- Al4 Ga3 Nb1 [I4/mmm]: PBEsol formation energy per atom -0.03 eV/atom
- Al1 Cr3 Pt12 [P4/mmm]: r2SCAN formation energy per atom -0.43 eV/atom
- C4 Ge1 Sn1 Ti4 [I4̄]: r2SCAN formation energy per atom 0.01 eV/atom
- Cu4 Sc1 Sn1 [F4̄3m]: LDA (remark: doubtful: it includes the strain energy of another functional's geometry) formation energy per atom -0.22 eV/atom
- Au2 Bi1 Se1 [R3̄m]: PBEsol formation energy per atom 0.01 eV/atom
- CaCrCoC2 [I-4m2]: LDA formation energy per atom -0.15 eV/atom
- Pb3 S3 Te4 Zn4 [R3m]: PBEsol formation energy per atom -0.35 eV/atom
- Al3 Co4 [I4/mmm]: r2SCAN formation energy per atom -0.27 eV/atom
- RhPdAs [P4/nmm]: SCAN+rVV10 formation energy per atom -0.55 eV/atom
- Hf1 Pt3 Zn2 [P4/mmm]: PBEsol formation energy per atom -0.71 eV/atom
- La2TaNbO8 [C2]: vdW-DF-C09 (remark: doubtful: it includes the strain energy of another functional's geometry) formation energy per atom -3.55 eV/atom
- RuFeZn4 [Pmmm]: SevenNet-0 (machine-learned potential) formation energy per atom 0.02 eV/atom
- Al1 N1 Nd2 O3 [I4mm]: MACE-MPA-0 (machine-learned potential) formation energy per atom -2.86 eV/atom
- Pb4CdS5 [Immm]: PBEsol formation energy per atom -0.53 eV/atom
- C₄H₇BrINS₂ [Cc]: HSE06 formation energy per atom -0.16 eV/atom
- Au1 Ti1 Zn2 [P4/mmm]: MACE-MPA-0 (machine-learned potential) formation energy per atom -0.23 eV/atom
- Al4 As3 In2 N3 [P3m1]: HSE06 (remark: doubtful: it includes the strain energy of another functional's geometry) formation energy per atom -0.35 eV/atom
- Sc2Au2In3 [C2/m]: PBEsol formation energy per atom -0.51 eV/atom
- Fe2 Pd3 Pt3 [Fmmm]: r2SCAN formation energy per atom -0.23 eV/atom
- TiSn2TaO6 [Fm-3m]: PBEsol formation energy per atom -2.21 eV/atom
- ZrNbC2 [P4/mmm]: LDA formation energy per atom -0.81 eV/atom
- As1 P3 Sb4 Ti8 [I4/mmm]: WC (remark: doubtful: it includes the strain energy of another functional's geometry) formation energy per atom -0.58 eV/atom
- Bi1 C2 Hg1 Zr4 [P6̄m2]: LDA formation energy per atom -0.76 eV/atom
- SiP2O6F2 [P-3]: optPBE-vdW (remark: doubtful: it includes the strain energy of another functional's geometry) formation energy per atom -2.52 eV/atom